hexagonal magnesium (Mg) in P63/mmc, decohesion between adjacent (01-12) planes, split where the atomic layer spacing is 0.63 Å by r2SCAN -> surface broken bond density D_b 41.9 per nm², longitudinal stiffness coefficient C_nnnn along the plane normal n 70 GPa
CeO2 in Fm-3m, cleavage on the (311) plane, fluorite-type structure, cut between atomic planes 0.82 Å apart, with O outermost on both sides by r2SCAN -> surface broken bond density D_b 44.8 per nm², longitudinal stiffness coefficient C_nnnn along the plane normal n 315 GPa
Co in P63/mmc, cleavage on the (01-12) plane, cut between atomic planes 0.97 Å apart by PBEsol -> surface broken bond density D_b 69.9 per nm², longitudinal stiffness coefficient C_nnnn along the plane normal n 403 GPa